Calculated properties

| crystal | case | functional | remark | result |
|---|---|---|---|---|
| gaseous AsH(OH) | name: hydrido(hydroxo)arsenic | G0W0@ωB97X-D3(BJ)//ωB97X-D3(BJ) | not checked against measurements | IE of occupied level 1, numbered from the top with degenerate levels merged 8.4 eV; IE of occupied level 2, numbered from the top with degenerate levels merged 10.7 eV; IE of occupied level 3, numbered from the top with degenerate levels merged 11.2 eV; IE of occupied level 4, numbered from the top with degenerate levels merged 12.3 eV; IE of occupied level 5, numbered from the top with degenerate levels merged 13.2 eV; IE of occupied level 6, numbered from the top with degenerate levels merged 13.9 eV |
| gaseous ZnH(tBu) | name: (tert-butyl)hydridozinc | G0W0@ωB97X-D3(BJ)//ωB97X-D3(BJ) | - | IE of occupied level 1, numbered from the top with degenerate levels merged 8.8 eV |
| gaseous GaMe3(NMe3) | name: trimethyl(trimethylamine)gallium | G0W0@ωB97X-D3(BJ)//ωB97X-D3(BJ) | - | IE of occupied level 1, numbered from the top with degenerate levels merged 9.0 eV |
| gaseous SbH2(SMe) | name: dihydrido(methanethiolato)antimony | G0W0@ωB97X-D3(BJ)//ωB97X-D3(BJ) | - | IE of occupied level 1, numbered from the top with degenerate levels merged 9.1 eV |
| gaseous AlMeEt | name: ethyl(methyl)aluminium | G0W0@ωB97X-D3(BJ)//ωB97X-D3(BJ) | not checked against measurements | IE of occupied level 1, numbered from the top with degenerate levels merged 7.2 eV; IE of occupied level 2, numbered from the top with degenerate levels merged 9.5 eV; IE of occupied level 3, numbered from the top with degenerate levels merged 10.0 eV; IE of occupied level 4, numbered from the top with degenerate levels merged 11.9 eV; IE of occupied level 5, numbered from the top with degenerate levels merged 12.4 eV; IE of occupied level 6, numbered from the top with degenerate levels merged 12.5 eV |
| gaseous GaMeBr2 | name: dibromo(methyl)gallium | G0W0@ωB97X-D3(BJ)//ωB97X-D3(BJ) | - | IE of occupied level 1, numbered from the top with degenerate levels merged 10.6 eV |
| gaseous AsMe2(OiPr) | name: isopropoxydimethylarsine | G0W0@ωB97X-D3(BJ)//ωB97X-D3(BJ) | - | IE of occupied level 1, numbered from the top with degenerate levels merged 8.9 eV; IE of occupied level 2, numbered from the top with degenerate levels merged 9.8 eV; IE of occupied level 3, numbered from the top with degenerate levels merged 11.1 eV; IE of occupied level 4, numbered from the top with degenerate levels merged 11.6 eV; IE of occupied level 5, numbered from the top with degenerate levels merged 12.8 eV; IE of occupied level 6, numbered from the top with degenerate levels merged 13.0 eV |
| gaseous MoI | name: molybdenum monoiodide | G0W0@ωB97X-D3(BJ)//ωB97X-D3(BJ) | not checked against measurements | IE of occupied level 1, numbered from the top with degenerate levels merged 8.0 eV; IE of occupied level 2, numbered from the top with degenerate levels merged 8.2 eV; IE of occupied level 3, numbered from the top with degenerate levels merged 8.9 eV; IE of occupied level 4, numbered from the top with degenerate levels merged 9.1 eV; IE of occupied level 5, numbered from the top with degenerate levels merged 10.0 eV; IE of occupied level 6, numbered from the top with degenerate levels merged 10.0 eV |
| gaseous ReOF5 | name: pentafluorooxorhenium | G0W0@ωB97X-D3(BJ)//ωB97X-D3(BJ) | not checked against measurements | IE of occupied level 1, numbered from the top with degenerate levels merged 14.8 eV; IE of occupied level 2, numbered from the top with degenerate levels merged 15.0 eV; IE of occupied level 3, numbered from the top with degenerate levels merged 15.5 eV; IE of occupied level 4, numbered from the top with degenerate levels merged 16.3 eV; IE of occupied level 5, numbered from the top with degenerate levels merged 17.0 eV; IE of occupied level 6, numbered from the top with degenerate levels merged 18.1 eV |
| gaseous MoCl(NMe2) | name: chloro(dimethylamido)molybdenum | G0W0@ωB97X-D3(BJ)//ωB97X-D3(BJ) | not checked against measurements | IE of occupied level 1, numbered from the top with degenerate levels merged 7.7 eV; IE of occupied level 2, numbered from the top with degenerate levels merged 8.1 eV; IE of occupied level 3, numbered from the top with degenerate levels merged 8.6 eV; IE of occupied level 4, numbered from the top with degenerate levels merged 8.9 eV; IE of occupied level 5, numbered from the top with degenerate levels merged 9.4 eV; IE of occupied level 6, numbered from the top with degenerate levels merged 9.7 eV |
| gaseous SiH(NCO) | name: hydrido(isocyanato)silicon | G0W0@ωB97X-D3(BJ)//ωB97X-D3(BJ) | - | IE of occupied level 1, numbered from the top with degenerate levels merged 9.3 eV; IE of occupied level 2, numbered from the top with degenerate levels merged 12.0 eV; IE of occupied level 3, numbered from the top with degenerate levels merged 12.4 eV; IE of occupied level 4, numbered from the top with degenerate levels merged 14.3 eV; IE of occupied level 5, numbered from the top with degenerate levels merged 16.3 eV; IE of occupied level 6, numbered from the top with degenerate levels merged 17.7 eV |
| gaseous Y(EtCp)2 | name: bis(ethylcyclopentadienyl)yttrium | G0W0@ωB97X-D3(BJ)//ωB97X-D3(BJ) | not checked against measurements | IE of occupied level 1, numbered from the top with degenerate levels merged 4.7 eV; IE of occupied level 2, numbered from the top with degenerate levels merged 8.3 eV; IE of occupied level 3, numbered from the top with degenerate levels merged 8.5 eV; IE of occupied level 4, numbered from the top with degenerate levels merged 8.8 eV; IE of occupied level 5, numbered from the top with degenerate levels merged 12.1 eV; IE of occupied level 6, numbered from the top with degenerate levels merged 12.3 eV |